At the r²SCAN level, CaAuIn₂ intermetallic (Cmcm, orthorhombic) shows a net spin moment of 0.00 μB/atom.
At the r²SCAN level, SrLaMgRuO₆ (Pc, monoclinic) shows a maximum atomic magnetic moment μ_max of 1.54 Bohr magnetons, a magnetisation μ0M of 0.00 T and an energy change from FM to the most stable non-FM ordering of -30 meV per magnetic atom.
According to r²SCAN+rVV10, the (001) surface of chlorotrifluoromethane (Cmc2₁, orthorhombic) has a γ_surf of 0.10 J/m^2.
According to PBE0, the potassium gallium oxide K₂Ga₄O₇ (P3̄1m, trigonal) has a calculated bandgap energy of 5.59 eV.
At the r²SCAN level, dicalcium magnesium disilicate (P4̄2₁m, tetragonal) shows a net spin moment of 0.00 μB/atom.
According to r²SCAN, the (100) surface of cubic antiperovskite Ca₃PN (remark: may be polar) has a γ_surf of 1.05 J/m^2.
According to r²SCAN, ordered ZnGeAs₀.₅P₁.₅ (C2, monoclinic) has a κL along a at 300 K (BTE, r2SCAN) of 27.49 W m⁻¹ K⁻¹, a lattice thermal cond. κ_latt ∥ b (T = 300 K, r2SCAN, Boltzmann eq.) of 25.81 W m⁻¹ K⁻¹, a r2SCAN BTE lattice thermal conductivity along c at 300 K of 29.73 W m⁻¹ K⁻¹, a mean free path above which phonons carry half of the heat at 300 K (Boltzmann transport, r²SCAN) of 360.3 nm, an average LTC at 300 K excluding isotope scattering, from r2SCAN Boltzmann transport calculations of 29.47 W m⁻¹ K⁻¹ and a τ_4ph⁻¹/τ_tot⁻¹ for heat-carrying modes (r2SCAN-BTE, T = 300 K) of 7.0 %.
According to r²SCAN+DMFT at 600 K with a fixed double counting, ThHf2Co9 (R-3m) (remark: with mostly assumed scattering) has a paramagnetic DMFT electronic thermal conductivity at 600 K of 18.7 W m⁻¹ K⁻¹.
At the r²SCAN level, the (010) surface of Na₂MgHf(PO₄)₂(SO₄) (Cc, monoclinic) shows a γ_surf of 0.83 J/m^2.
According to r²SCAN, the (101̄4) surface of barium gallium germanide BaGaGe (P6₃/mmc, hexagonal) has a γ_surf of 0.52 J/m^2.
At the r²SCAN level, Ga₂GeO₄F₂ (Pnma, orthorhombic) shows a lattice thermal conductivity along the most conductive direction at 300 K (BTE, r2SCAN) of 12.68 W m⁻¹ K⁻¹.
At the r²SCAN level, Fe₂Co₃Ga intermetallic (P3̄m1, trigonal) shows an a* − b* of -7.1.
At the PBEsol with the coupling to phonons, with spin-orbit coupling level, TiTa₂Nb₂ intermetallic (C2/m, monoclinic) shows a Sommerfeld coefficient with SOC of 48.56 mJ/(mol K²).
At the HSE06+D3 level, sodium phosphide (P6₃/mmc, hexagonal) shows a calculated bandgap energy of 1.41 eV.
At the r²SCAN+rVV10 level, the niobium telluride NbTe₃ (Cmcm, orthorhombic) shows a crystal density of 7.37 g cm⁻³, an energy above the convex hull of competing phases of 17 meV atom⁻¹, a cohesive energy per atom of 4.00 eV atom⁻¹ and a DOS(EF) of 0.41 per eV per atom.
According to r²SCAN, the lanthanum indium nitride La₂InN (Cmcm, orthorhombic) has a crystal density of 6.92 g cm⁻³, an energy above the convex hull of competing phases of 45 meV atom⁻¹, a cohesive energy per atom of 4.83 eV atom⁻¹ and a DOS(EF) of 0.56 per eV per atom.